[mTASK] YAuSe2 [C2/m]: electron effective mass = 0.34 m_e
[DFT-r2SCAN] CaAlSnH [P3m1]: electron effective mass = 0.29 m_e
[DFT-PBEsol] Ac4N2SeO2 [C2/m]: electron effective mass = 0.41 m_e
[DFT-HSE06] CdBe6S7 [R3m]: electron effective mass = 0.40 m_e
[DFT (LDA)] InS6Sc3 [#146]: electron effective mass = 0.68 m_e
[DFT-PBEsol] InAl4BP6 [P3m1]: electron effective mass = 0.15 m_e
[DFT-PBEsol] Ba3Br5SbSr [#44]: electron effective mass = 0.43 m_e
[DFT-HSE06] CuInZrSe3 [P21/m]: electron effective mass = 0.80 m_e
[r2SCAN+D3(BJ)-ATM] Cs2CaTeS [Ima2]: electron effective mass = 0.34 m_e
[TASK] Cl2HgO2Sr2 [#12]: electron effective mass = 0.81 m_e
[r2SCAN+D3(BJ)] CsLiO4Os [#82] (remark: doubtful): electron effective mass = 8.09 m_e
[DFT-r2SCAN] Rb4Pd2As3P [Pm] (remark: doubtful): electron effective mass = 0.87 m_e